| Formula | System | Theory | Remark | Result |
|---|---|---|---|---|
| dissociation of adsorbed CH3OH into adsorbed CH2OH and H on F-precovered Ir(111) (3.9 F atoms per nm²) | periodic surface cell of 1.03 square nanometres | RPBE//rev-vdW-DF2 | - | activation barrier from the adsorbed reactant 0.99 eV; reverse activation barrier from the separately adsorbed products 0.79 eV; energy of the transition state less that on the clean surface, both relative to the gas -0.42 eV |
| reaction Ru(chd)(CO)3* → Ru(cyclo[CH2CHCHCHCHCH])(CO)3* + H* on Ru(0001) | chd: 1,3-cyclohexadiene | r²SCAN+rVV10//rev-vdW-DF2 | the same calculation in rev-vdW-DF2 missed its lab check | activation barrier from the adsorbed reactant 0.52 eV; energy of the transition state relative to the gas-phase reactant -3.87 eV |
| CCHCO(ads) → CHC(ads) + CO(ads) on Mo(110) | - | r²SCAN+rVV10//rev-vdW-DF2 | the same calculation in rev-vdW-DF2 missed its lab check | activation barrier from the adsorbed reactant 0.75 eV |
| MoCl3(ad) → MoCl2(ad) + Cl(ad) on β-Mo2N(001) (Mo/N-terminated) | - | optB88-vdW//rev-vdW-DF2 | the same calculation in rev-vdW-DF2 missed its lab check | activation barrier from the adsorbed reactant 0.00 eV |
| SiCl2CH3* → CH3* + SiCl2* on Ni/Si-terminated NiSi(111) | - | rev-vdW-DF2 | this method missed its lab check | activation barrier from the adsorbed reactant 0.95 eV |
| iodine transfer from adsorbed SiFI to the Si-terminated (10-11) surface of hexagonal MoSi2 to form adsorbed SiF | - | optB88-vdW//rev-vdW-DF2 | the same calculation in rev-vdW-DF2 missed its lab check; the surface itself rearranges | activation barrier from the adsorbed reactant 0.38 eV |
| the reaction TiCpCl* → TiCl* + (Cp)* on N/Ti-terminated TiN(100) | - | optB88-vdW//rev-vdW-DF2 | the same calculation in rev-vdW-DF2 missed its lab check | activation barrier from the adsorbed reactant 2.04 eV |
| reaction Rh(acac)3* → Rh(CH3C(O)CHC(CH2)O)(acac)2* + H* on Rh(111) precovered with 2.5 CH3 per nm² | 1.57 nm² cell, acac: acetylacetonate | rev-vdW-DF2 | this method missed its lab check on clean surfaces' barriers; the search may have missed a lower arrangement of the layer | activation barrier from the adsorbed reactant 0.42 eV; energy of the transition state less that on the clean surface, both relative to the gas 0.27 eV |
| reaction Ti(CH3CH(CH3)O)* → Ti* + CH3CH(CH3)O* on Si-terminated C49-TiSi2(021) (axes a < c < b) | - | RPBE//rev-vdW-DF2 | the saddle has no imaginary mode on a rigid slab | activation barrier from the adsorbed reactant 2.03 eV |
| elementary step CCCCC* → CCCC* + C* on TaSi2(10-12) with Si termination | - | RPBE//rev-vdW-DF2 | the surface itself rearranges | activation barrier from the adsorbed reactant 1.40 eV |
| reaction cod* → cyclo[CH2CH2CHCHCH2CHCHCH]* + H* on Al-terminated θ-CuAl2(001) | cod: 1,5-cyclooctadiene | r²SCAN+rVV10//rev-vdW-DF2 | the same calculation in rev-vdW-DF2 missed its lab check | activation barrier from the adsorbed reactant 1.43 eV; energy of the transition state relative to the gas-phase reactant -0.04 eV |
| bond-breaking step that turns adsorbed AlHF into adsorbed AlF plus hydrogen adatom on Al/Ir-terminated IrAl(110) | - | optB88-vdW//rev-vdW-DF2 | the same calculation in rev-vdW-DF2 missed its lab check; a bond is so stretched that an adsorbate may be little more than its pieces | activation barrier from the adsorbed reactant 0.14 eV |